* yttrium(III) telluride [R-3m, No. 166]: HSE06 computed band-gap energy 1.58 eV